InGaZnO4 in a low-density amorphous state at 4.75 g/cm³, metal with a share of the trapped electrons at an O vacancy holding one H (charge -1; with two electrons trapped on metals) by r2SCAN ΔSCF (remark: not checked against measurements; a learned potential made the glass; some sites may ionize in a larger cell; some sites aren't minima in HSE06; some sites include a lasting rearrangement of the glass; most sites are probably less stable than at charge +1) -> 1σ spread of the In 3d core-level binding-energy shift over 26 sites where that atom is In 0.44 eV